Task: estimate the LDA (VWN) result for Ta$_2$SiGe (Cmmm, orthorhombic).
Answer: average DOS within approximately ±0.2 eV of the Fermi level 0.438 states/eV per atom and average Fermi velocity 7.165 10⁵ m/s

Task: estimate the DFT-r2SCAN result for 1T-VTe2 (P-3m1) (+6.75% shear strain between [1-100] and [11-20]).
Answer: average DOS within approximately ±0.2 eV of the Fermi level 0.484 states/eV per atom, average Fermi velocity 3.299 10⁵ m/s, spin polarisation of the electronic states near the Fermi level 56.95 % and highest spin moment of any atom 1.633 Bohr magnetons

Q: What does DFT-r2SCAN give for ZrSi$_2$CGe$_2$ (Imm2, orthorhombic) (ε$_{biax}$ = +3% in the (100) plane)?
A: The unit-cell parameter a is 3.146 Å, the b lattice parameter is 3.999 Å, the c-axis length is 18.68 Å, the ρ$_{calc}$ is 4.306 g/cm³, the mean distance to the closest neighbouring atom is 2.218 Å and the shortest Ge–neighbor distance in the first coordination shell is 2.440 Å.

Task: estimate the TPSS result for InAuSb$_2$ (P-4m2, tetragonal) (lattice parameters set to InGaSb$_2$ values).
Answer: average DOS within approximately ±0.2 eV of the Fermi level 0.534 states/eV per atom

Task: estimate the DD-PBE0 result for K$_2$TlVSe$_4$ (I-42m, tetragonal) (ε_[001] = -2%, uniaxial).
Answer: theoretical E$_g$ (direct) 2.477 eV

Task: estimate the DFT-PBEsol result for CuNi$_4$Zn$_5$ (P4/mmm, tetragonal).
Answer: compression modulus 164 GPa

Task: estimate the DFT-r2SCAN result for indium monosulfide (Pnnm, orthorhombic).
Answer: lowest ω$_{opt}$(Γ) (< 0 if imaginary) 41.43 cm-1, mean electronic dielectric constant ε$_∞$ 7.828 and mean long-wavelength refractive index 2.798

Task: estimate the DFT-r2SCAN result for Zr$_2$HfN (P6$_3$/mmc, hexagonal).
Answer: ρ$_{calc}$ 8.711 g/cm³, mean distance to the closest neighbouring atom 2.516 Å, unit-cell parameter a 3.245 Å, c-axis length 15.67 Å and mean Hf-site bond distance (CN = 12) 3.231 Å

Q: What does DFT-r2SCAN give for NaAg$_3$ZrS$_4$ (P-43m, cubic)?
A: The lowest ω$_{opt}$(Γ) (< 0 if imaginary) is 37.48 cm-1, the mean electronic dielectric constant ε$_∞$ is 4.761, the mean long-wavelength refractive index is 2.182 and the linear birefringence (e-ray index minus o-ray index) is 0.000.

Task: estimate the DFT-PBEsol result for In$_3$Se$_2$SF$_3$ (R32, rhombohedral) (remark: without LO-TO splitting).
Answer: top zone-centre optical mode 341 cm-1

Q: What does AM05 give for WCo2Ni (P4/mmm)?
A: The lowest ω$_{opt}$(Γ) (< 0 if imaginary) is 149.9 cm-1.

Q: What does DFT-r2SCAN give for ScAlN$_2$ (C2/m, monoclinic)?
A: The volume is 12 Å³ per atom.

Task: estimate the HSE12s+SOC result for Sc$_3$Sb$_2$Se (P-3m1, trigonal).
Answer: theoretical VBM–CBM gap 0.0 eV

Task: estimate the PBEsol+D3(BJ) result for strontium zinc oxide (Cmcm, orthorhombic) (remark: doubtful: it includes the strain energy of another functional's geometry).
Answer: heat of formation -2.2 eV per atom

Q: What does DFT-r2SCAN give for Al$_2$ZrO$_5$ (Cmcm, orthorhombic)?
A: The lowest ω$_{opt}$(Γ) (< 0 if imaginary) is -55.17 cm-1, the mean electronic dielectric constant ε$_∞$ is 3.441 and the mean long-wavelength refractive index is 1.855.

Task: estimate the DFT-r2SCAN result for CrB-type nickel monoboride (ε_[010] = -4.5%, uniaxial).
Answer: lowest ω$_{opt}$(Γ) (< 0 if imaginary) 220.2 cm-1

Q: What does DFT-PBEsol give for Si7C (Pmm2) (-1.2% uniaxial strain along [010]) (remark: without LO-TO splitting)?
A: The top zone-centre optical mode is 706 cm-1.

Task: estimate the DFT-PBEsol result for zincblende beryllium selenide (strained +3.38% in shear between [001] and [110]).
Answer: theoretical E$_g$ (direct) 4.042 eV
Experimentally, unstrained BeSe (zincblende, F-43m) has a smallest direct gap of 5.5 eV (direct gap at zone centre).

Task: estimate the vdW-DF result for HgP$_2$ (P6$_3$/mmc, hexagonal) (at 8 GPa) (remark: doubtful: it relaxed to a cell whose proportions differ from the given one's by over 8%).
Answer: volume 19 Å³ per atom

Task: estimate the DFT-PBEsol result for LaAgNiZn (R3m).
Answer: lowest ω$_{opt}$(Γ) (< 0 if imaginary) 92.27 cm-1

Q: What does DFT-PBEsol give for Ti3Ag2NiGaAl2 (Amm2) (remark: without LO-TO splitting)?
A: The top zone-centre optical mode is 318 cm-1.

Task: estimate the DFT-HSE06 result for BaAuIn3 (I4mm) (+1% biaxial strain in the (110) plane).
Answer: volume 28 Å³ per atom

Q: What does DFT-HSE06 give for silicon (Ia-3, cubic) (ε$_{biax}$ = -0.5% in the (111) plane)?
A: The theoretical VBM–CBM gap is 0.0 eV.
As measured, unstrained Si (BC8, Ia-3) has a band gap of 0.03 eV (direct).

Task: estimate the DFT-PBEsol result for δ-tungsten mononitride (strained +3.6% in shear between [1-100] and [11-20]).
Answer: average DOS within approximately ±0.2 eV of the Fermi level 0.501 states/eV per atom, average Fermi velocity 7.222 10⁵ m/s, elastic strain energy 10.38 meV atom⁻¹ and shear component of the stress tensor 9.011 GPa

Task: estimate the DFT (LDA) result for CoCrN$_2$ (P6$_3$mc, hexagonal) (lattice parameters set to CoMoN$_2$ values).
Answer: total magnetic moment per atom 0.5 μB/atom

Task: estimate the r²SCAN+rVV10 result for K$_3$NbS$_4$ (I-43m, cubic).
Answer: hole effective mass m$_h$* harmonically averaged over directions 1.268 m_e

Q: What does LAK give for Ag$_3$SbO$_4$ (P-43n, cubic)?
A: The theoretical VBM–CBM gap is 0.0 eV.

Task: estimate the DFT-HSE06 result for FePbF$_6$ (R-3, rhombohedral).
Answer: heat of formation -2.3 eV per atom

Task: estimate the SCAN+rVV10 result for In$_2$Ga$_2$AsP$_3$ (C2, monoclinic).
Answer: volume 23 Å³ per atom

Q: What does vdW-DF-cx give for W$_2$Re (Cmmm, orthorhombic)?
A: The average DOS within approximately ±0.2 eV of the Fermi level is 0.731 states/eV per atom.

Task: estimate the DFT-PBEsol result for GaAlAsSb (R3m).
Answer: volume 26 Å³ per atom

Q: What does DFT-PBEsol give for YPt$_2$Li (I4/mmm, tetragonal)?
A: The volume is 17 Å³ per atom.